First-principles data

MnVO4 in Cmmm, -2% equibiaxial strain in (001) | DFT (PBE) | net magnetic moment μ 0.64 μB/atom
FeCo9 in P-6m2, at 4.5 GPa | DFT (PBE) | net magnetic moment μ 1.64 μB/atom
Mn4Rh2C in Fd-3m | DFT (PBE) | net magnetic moment μ 1.66 μB/atom
CaAgCoAs2 in I-4m2, -1.5% equibiaxial strain in (001) | DFT (r2SCAN) | net magnetic moment μ 0.00 μB/atom
PbRuO3 in Pm-3m, P = 2.5 GPa | DFT (r2SCAN) | net magnetic moment μ 0.43 μB/atom
MnNiBi2 in P-3m1 | DFT (PBEsol) | net magnetic moment μ 1.00 μB/atom
FePb2TaO6 in Fm-3m, -3% [001] uniaxial strain | revPBE (remark: not the ground state) | net magnetic moment μ 0.50 μB/atom
WCr3O12 in Pmm2, keeping the WRe3O12 lattice | rVV10 | net magnetic moment μ 0.02 μB/atom
KLaRu2Se6 in P4/mmm | vdW-DF-cx (remark: doubtful) | net magnetic moment μ 0.19 μB/atom
Fe4PtNi5 in P2/m, -4.5% biaxial strain parallel to (100), zero out-of-plane strain | DFT (PBEsol) | net magnetic moment μ 1.35 μB/atom
CsK2Co2F9 in P6_3/mmc | DFT (r2SCAN) | net magnetic moment μ 0.57 μB/atom
Bi2RuFeO6 in R3, -3.6% equibiaxial strain in (0001) | WC | net magnetic moment μ 0.40 μB/atom